We ran RPBE//rev-vdW-DF2 on the SiH<sub>3</sub>N(CH<sub>3</sub>)<sub>2</sub>* → N(CH<sub>3</sub>)<sub>2</sub>* + SiH<sub>3</sub>* step on a mixed Co/Si-terminated CoSi(100) slab carrying 1.9 co-adsorbed Cp per nm² (surface cell area 1.56 nm²) (remark: it may split as it lands) and found that its E<sub>TS</sub> − E<sub>IS</sub>, with the adsorbed reactant as initial state is 1.05 eV. We ran DD-PBE0 on HSE06 geometries on a pair made of a sulfur substitutional on oxygen and a vacant gallium site in β-gallium(III) oxide (C2/m) (charge 0, spin 1/2, on the Ga site with 4 O at a mean 1.84 Å and the O site with 3 Ga at a mean 1.87 Å, about C1 symmetry, nucleus: Ga with 6 O at 1.95 to 2.13 Å, 3.43 Å from the atom with the most spin) (remark: a lower, rearranged state exists; the isotropic part lacks core polarization) and found that its isotropic hf interaction constant a of ⁶⁹Ga is -27.4 MHz and its dipolar hyperfine coupling T(⁶⁹Ga) (A∥ = A<sub>iso</sub> + 2T) is 0.20 MHz.